According to HSE06-D3(BJ)//r2SCAN+rVV10 with a CCSD(T) cluster correction, the etch step (*O)2GeF2 + HCl(g) → (*O)GeClF2 + *OH (HCl breaking the Ge-O back bond; once the site has reacted with 1 HF; Ge in place of the reacting Si atom) on α-cristobalite SiO2(101) with 4.9 single silanols per nm² (1.63 nm² cell) (remark: r2SCAN+rVV10 missed its lab check on barriers) has an activation energy Ea with respect to the adsorbed reactant state of 1.28 eV, a transition-state energy relative to the separated reactants of 0.92 eV and a backward barrier of 1.26 eV.
According to r2SCAN+rVV10, the reaction SbCl3(g) → SbCl2* + Cl* (dissociative adsorption) at two bonded surface atoms (bare Si and bare Si) on H-terminated Si(110) except at the reaction site (1.25 nm² cell) (remark: this method missed its lab check on barriers; no saddle was found) has an energy barrier measured from the start of the path of 0.00 eV.